Crystal	System	Functional	Remark	Result
hcp Ru(0001) / HfAl(001) (CrB type) junction	stacking listed from the bottom, 8:3 coincidence supercell, up to 2% strain, close-packed rows aligned	DFT-PBEsol	the same calculation in r2SCAN missed its lab check; an idealized interface	work of adhesion (between the lower Ru and the upper HfAl) 4.43 J/m²
the reaction AlH(CH3)* → Al(CH3)* + H* on Al-terminated Al3Ta(110)	-	RPBE//rev-vdW-DF2	the top lies below the separated reactants or products	activation barrier from the adsorbed reactant 0.41 eV
bare Cu(111)	surface Cu atom (bonded to 9 Cu, and to Cl of the adsorbate; level with the adsorbate-free surface's top heavy atom; one of 3 alike) beside reacted SiCl2 (split into ClSi (on Cu) and Cl (on Cu)), coverage 1.14 per nm²	PBEsol ΔSCF on r²SCAN+rVV10 geometries	its lab check passed, but had no case like this; other products may be lower	core-level Cu 2p3/2 binding energy (from the Fermi level, calibrated to one measured line) 932.57 eV; core-level Cu 2p3/2 binding-energy shift (relative to the substrate's own line) -0.24 eV
perovskite SrTiO3 with 1 Y for Ti and 1 Ta for Ti in 8 formula units	lowest arrangement found, stress-free, space group P1, pseudocubic axes a ≤ b ≤ c, single domain at 0 K and fixed strain	r²SCAN+rVV10 with PBEsol's Born charges and ε∞	this method missed its lab check; the cell is polar, so this may be a frozen ferroelectric's response; omits the quantum motion that keeps real SrTiO3 non-polar	lowest principal static permittivity 39.3; middle principal static permittivity 79.6; highest principal static permittivity 84.6